Crystal  Case  Functional  Density ρ [g/cm3]  Cohesive energy (E_coh) [eV atom⁻¹]  DOS(EF) [per eV per atom]
G-phase Al₁₆Co₇Hf₆  nonmagnetic calculation  DFT (r2SCAN)  7.54  4.96  0.879